DFT results

We ran r2SCAN shifted to the HSE06 gap on Na2LiCeF8 (P2/m) and found that its refractive index along the b axis at 589 nm is 1.49, its index of refraction at 589 nm for light polarized 27° from the c-axis is 1.55 and its principal refractive index at 589 nm (15° from a) is 1.67.
When K₃Sr(CO₃)(PO₄) (No. 11) is calculated with r2SCAN shifted to the HSE06 gap, the refractive index along the b axis at 589 nm is 1.52, the principal refractive index at 589 nm (13° from a) is 1.57 and the index of refraction at 589 nm for light polarized 12° from the c-axis is 1.58.
We ran r2SCAN+U shifted to the HSE06 gap on layered LiCoO2 (R-3m) and found that its real part of the refractive index at 589 nm with the electric field perpendicular to c is 2.37 and its n_c(589 nm) is 2.14.
We ran r2SCAN shifted to the HSE06 gap on Nd₂As₄O₉ (No. 2) and found that its index of refraction at 589 nm for light polarized 23° from the c-axis is 1.94, its principal refractive index at 589 nm (34° from a) is 1.98 and its principal refractive index at 589 nm (16° from b) is 2.01.
When LiVSeS (No. 186) is calculated with r2SCAN shifted to the HSE06 gap, the real part of the refractive index at 589 nm with the electric field perpendicular to c is 3.04 and the n_c(589 nm) is 2.93.
We ran r2SCAN+rVV10 shifted to the HSE06 gap on Rb₂CeSm₂Se₆ (No. 12) and found that its n(589 nm, E ⊥ ab) is 2.28, its index of refraction along a at a wavelength of 589 nm is 2.74 and its refractive index along the b axis at 589 nm is 2.75.
We ran r2SCAN shifted to the HSE06 gap on GaAs₃O₉ (No. 9) and found that its refractive index along the b axis at 589 nm is 1.75, its index of refraction at 589 nm for light polarized 56° from the c-axis is 1.78 and its principal refractive index at 589 nm (19° from a) is 1.79.
We ran r2SCAN+rVV10 shifted to the HSE06 gap on CsCuAuBr₆ (No. 1) and found that its index of refraction at 589 nm for light polarized 48° from the c-axis is 2.01, its principal refractive index at 589 nm (45° from b) is 2.73 and its index of refraction at 589 nm for light polarized 47° from the c-axis is 3.43.
When SrSn₃O₄ (No. 190) is calculated with r2SCAN shifted to the HSE06 gap, the real part of the refractive index at 589 nm with the electric field perpendicular to c is 2.55 and the n_c(589 nm) is 2.67.
We ran r2SCAN+U shifted to the HSE06 gap on K₂CoV₂O₇ (No. 113) and found that its real part of the refractive index at 589 nm with the electric field perpendicular to c is 1.92 and its n_c(589 nm) is 1.88.
When LiBa4CuO4(CO3)2 (I-42m) is calculated with r2SCAN shifted to the HSE06 gap, the real part of the refractive index at 589 nm with the electric field perpendicular to c is 1.98 and the n_c(589 nm) is 1.84.
When Rb₂NbF₆ (No. 164) is calculated with r2SCAN shifted to the HSE06 gap, the real part of the refractive index at 589 nm with the electric field perpendicular to c is 1.54 and the n_c(589 nm) is 1.52.